Computed values

- PdCuIn2 (P-6m2): HSE06 near-Fermi-level density of states (DOS, window half-width ≈ 0.2 eV) 0.349 states/eV per atom
- Sc2SiSe (R-3m), +3% uniaxial strain along [11-20], other dimensions held: PBEsol near-Fermi-level density of states (DOS, window half-width ≈ 0.2 eV) 0.263 states/eV per atom, Fermi-surface average of vF 4.830 10⁵ m/s, strain energy per atom 6.624 meV/atom, uniaxial tensile stress (negative in compression) 3.657 GPa
- NbCoSe2 (P-4m2): rVV10+SOC near-Fermi-level density of states (DOS, window half-width ≈ 0.2 eV) 0.749 states/eV per atom, highest spin magnetic moment among all atomic sites 0.653 μB, magnitude of the largest atomic orbital magnetic moment 0.025 μB
- TiCoPtAl (I-4m2): rev-vdW-DF2 near-Fermi-level density of states (DOS, window half-width ≈ 0.2 eV) 0.531 states/eV per atom, Fermi-surface average of vF 2.213 10⁵ m/s
- MgIrRuNiC (Pmmm): PBEsol near-Fermi-level density of states (DOS, window half-width ≈ 0.2 eV) 0.843 states/eV per atom, Voigt–Reuss–Hill shear modulus 111.1 GPa, Young's modulus (Voigt–Reuss–Hill average) 287.5 GPa, Poisson's ratio (Voigt–Reuss–Hill average) 0.294, longitudinal wave speed cL in a polycrystal 6.024 km/s, S-wave velocity of the polycrystalline material 3.254 km/s
- Sc3VRu4 (R-3m), +0.75% biaxial strain in the (0001) plane: OFR2 near-Fermi-level density of states (DOS, window half-width ≈ 0.2 eV) 0.596 states/eV per atom
- TiGa2 (Cmmm), +2.4% uniaxial strain along [010], other dimensions held: PBEsol near-Fermi-level density of states (DOS, window half-width ≈ 0.2 eV) 0.438 states/eV per atom, strain energy per atom 4.652 meV/atom, uniaxial tensile stress (negative in compression) 4.479 GPa
- Ca2Ni2O5 (P4/mmm): WC near-Fermi-level density of states (DOS, window half-width ≈ 0.2 eV) 0.723 states/eV per atom